At the HSE06+D3(BJ) level, As2SSe2 in C2/m, no. 12 (external pressure of 2 GPa) shows a calculated direct band gap of 1.167 eV, a direction-averaged hole mass mh (harmonic mean) of 0.394 mₑ and a median optical transition energy E_med of 3.224 eV. According to HSE06@PBE, a sheet of Hg6TeS3Se2 (+2.4% biaxial strain in its plane) has a calculated direct band gap of 1.058 eV. According to HSE06 hybrid DFT, YLaSiN2O2 in P3m1, no. 156 (using the LaYCN2O2 cell parameters) has a calculated direct band gap of 2.146 eV. Experimentally, unstrained GaAs (zincblende, F-43m) has a band gap of 1.43 eV. According to v2-sregTM, wurtzite GaAs in P6_3mc, no. 186 (shear strain of +3.6% between the [0001] and [1-100] directions) has a calculated direct band gap of 0.824 eV. According to GGA-PBEsol, CaOF in C2/m (+3.6% biaxial strain in the (001) plane) has a calculated direct band gap of 4.044 eV. At the HSE06 hybrid DFT level, Fr2TeCl6 in Fm-3m, no. 225 (+2.4% equibiaxial strain in (110), other strain components zero) shows a calculated direct band gap of 3.765 eV and a median optical transition energy E_med of 8.894 eV. According to GGA-PBEsol, RhYH6 in R-3m, no. 166 (-1% axial strain in the [0001] direction) has a calculated direct band gap of 1.865 eV. At the B3PW91 level, TiMg8Si3Se16 in Pm, no. 6 shows a calculated direct band gap of 3.142 eV.